| compound | case | method | remark | result |
|---|---|---|---|---|
| an N vacancy with added H near the interface of SiO2 on GaN(1-100) | 0.5 Å into the GaN from interface 1 | HISS | one site in one model; the defect moves or rebonds away from this site; includes a wider rearrangement of the stack; its depth differs with its charge; not checked against measurements | passivation reaction energy relative to H₂ molecules, with the Fermi level at GaN midgap (negative if exothermic) -0.58 eV |
| V_In–H complex near the a-HfO₂/a-In₂O₃ interface | 0.8 Å into the amorphous In2O3 from interface 1 | r2SCAN meta-GGA | one site in one model; not checked against measurements | passivation reaction energy referenced to H₂ molecules, with the Fermi level at mid-gap of amorphous In₂O₃ (negative = exothermic) -2.46 eV |